First-principles data

At the MACE-MPA-0 (machine-learned potential) level, HfNbSi2C4 [P3m1] shows a bulk modulus K of 154 GPa.
At the GAM level, potassium thallium silicide (KTlSi) [P-6m2] shows a bulk modulus K of 22 GPa.